First-principles data

compound & space group & case & functional & remark & result \\
\hline
α-aluminum(III) oxide & R-3c, rhombohedral & carbon replacing aluminum neighboring germanium replacing aluminum, charge -1, spin 1/2, about C3 symmetry, nucleus: Ge with 3 O at 1.89 Å and 1 C at 1.91 Å, part of the defect and with the most spin & HSE & this charge is never the stable one; the isotropic part lacks core polarization & ⁷³Ge isotropic HF parameter a -877 MHz; anisotropic ⁷³Ge hyperfine coupling constant b (A∥ = a + 2b) -20.6 MHz \\
orthorhombic HfO$_{2}$ (hafnium(IV) oxide) & Pca2$_{1}$, orthorhombic & titanium replacing hafnium neighboring interstitial oxygen, charge -1, spin 1/2, about C1 symmetry, nucleus: Hf with 8 O at 2.08 to 2.46 Å, 2.09 Å from the atom with the most spin & HSE & this charge is never the stable one; the electron may be partly the host's own & net unpaired spin inside the atomic Voronoi polyhedron -0.013 electrons; l = 0 projected spin population in the atom's PAW sphere -0.001 electrons; p-orbital spin population in the atom's PAW sphere -0.001 electrons; atomic d spin population ρ$_{d}$ (PAW sphere) -0.012 electrons \\
3C-carborundum & - & indium replacing carbon, charge state +1, 2 unpaired electrons, free-carrier scattering neglected, defect concentration 1 × 10²⁰ cm⁻³ & HSE06 (partly with r²SCAN force constants) + T-matrix and Boltzmann transport & the same calculation in r2SCAN missed its lab check on dopants that give free carriers; the defect's scattering is probably a little low; leaves out scattering by the defect's spin or reorientation; may not be converged in the phonon mesh; rough, as its electronic state depends on the k-points & κ$_{lat}$(200 K) 171 W/mK; κ$_{lat}$(400 K) 121 W/mK; κ$_{lat}$(600 K) 95.0 W/mK \\
cubic OsAl & Pm-3m, cubic & free-standing 1.95 nm thick (100) film, 13-atomic-layer slab, Al termination on both surfaces, 300 K, current ∥ [011] & PBEsol on rescaled r²SCAN geometries & not checked against measurements & ballistic conductance per unit width 27.1 G₀/nm; Sharvin conductance per unit area 1.08 ×10¹⁵ S/m²; (G$_{bal}$/A)/(G$_{bal}$/A)_bulk 0.787; σ/σ$_{bulk}$ (same constant τ) 0.737 \\
Al$_{2}$SeTe$_{2}$ quintuple layer of α-In$_{2}$Se$_{3}$ type (Te-Al-Te-Al-Se from the top) & - & geometry optimized from a polar guess, CN 4 metal at the bottom and CN 6 metal at the top & LDA & not checked against measurements; rough, as the gap is nearly or fully closed; another form is lower than the polar one & valence band edge referenced to the upper vacuum level -5.384 eV; E$_{C}$ − E$_{vac}$,top -5.275 eV \\
cubic W (wolfram) & Im-3m, cubic & randomly placed Ag atoms on W sites, defect-to-lattice-site ratio 12.0:100 & GGA-PBEsol & - & ρ 18.5 g/cm^3; volume change relative to the perfect crystal with the same number of lattice sites (uncertainty at least 0.5 percentage points) 0.7 % \\
wurtzite aluminium nitride & P6$_{3}$mc, hexagonal & magnesium replacing aluminum neighboring zinc replacing aluminum, charge +1, spin 3/2, about C1 symmetry, nucleus: Al with 4 N at 1.87 to 1.91 Å, 1.91 Å from the atom with the most spin, mean of 2 alike & DD-PBE0 on HSE06 geometries & the ground state is unsure; the isotropic part lacks core polarization & isotropic hyperfine parameter a for ²⁷Al -8.45 MHz; ²⁷Al anisotropic hyperfine constant b (A∥ = a + 2b) 0.37 MHz \\
amorphous In-Zn oxide (In:Zn = 1:3) & - & Zn atom (bonded to 4 O; 2.54 Å from the defect) at interstitial H (charge +1; as a hydroxyl; nearest metals Zn at 2.3 Å, Zn at 2.5 Å, In at 2.6 Å, In at 2.9 Å and Zn at 2.9 Å) & HSE06 on r²SCAN geometries & such values missed their lab check; a learned potential made the glass; includes a lasting rearrangement of the glass & ⁶⁷Zn NMR quadrupolar coupling parameter C_Q -19.7 MHz \\